r2SCAN meta-GGA run on AlFe2 [No. 71] finished: ΔEf = -0.15 eV atom⁻¹
r2SCAN+rVV10 run on Cs2Np2Se6U [No. 12] finished: formation energy relative to the convex hull = 0.0 meV/atom, cohesive energy per atom = 4.79 eV atom⁻¹, ρ = 6.07 g/cm^3, E_form (SOC) = -1.700 eV atom⁻¹
r2SCAN meta-GGA run on IrNi6V [No. 38] finished: average Bader volume of V = 8.8 Å³, average Bader volume of Ni = 10.8 Å³, average Bader volume of Ir = 16.5 Å³
r2SCAN+U shifted to the HSE06 gap run on CsF6NaW [No. 163] finished: calculated absorption threshold measured from the band-gap energy = 4.02 eV, energy at which direct absorption first reaches 10 per micrometre = 6.43 eV, direct absorption coefficient at 589 nm = 0.053 per μm, theoretical maximum power conversion efficiency of a 0.5 μm thick solar cell from direct absorption = 0.2 %